DFT results

## Ba3Sc2O6 [I4/mmm], electrons
r2SCAN+SOC results
thermopower at 300 K for a doping level of 1e+18 cm⁻³: -543 uV/K
thermopower at 300 K for a doping level of 1e+19 cm⁻³: -344 uV/K
thermopower at 300 K for a doping level of 1e+20 cm⁻³: -148 uV/K
thermopower at 300 K for a doping level of 1e+21 cm⁻³: -21 uV/K

## trigonal K$_3$HoV$_2$O$_8$ [P$\bar{3}$m1, #164], n-type carriers
r2SCAN+SOC results
thermopower at 300 K for a doping level of 1e+18 cm⁻³: -604 uV/K
thermopower at 300 K for a doping level of 1e+19 cm⁻³: -408 uV/K
thermopower at 300 K for a doping level of 1e+20 cm⁻³: -224 uV/K
thermopower at 300 K for a doping level of 1e+21 cm⁻³: -84 uV/K

## FeRuP4 [P2/m], at 300 K
r²SCAN results
a-axis lattice thermal conductivity of a single 100 nm grain: 22 W/m·K
κ$_L$ ∥ b (within one 100 nm grain): 30 W/m·K
lattice thermal conductivity κ$_L$ of an individual 100 nm crystallite along the c axis: 22 W/m·K

## MgCu2-type HfMo$_2$
r²SCAN results
ħΩ_p: 5.1 eV
v$_F$,rms: 0.62 ×10⁶ m/s
N_↑(E$_F$) + N_↓(E$_F$): 0.47 per eV per atom
λ$_e$-ph: 0.28
transport electron-phonon coupling constant: 0.28
λ$_{tr}$-weighted median phonon energy: 22 meV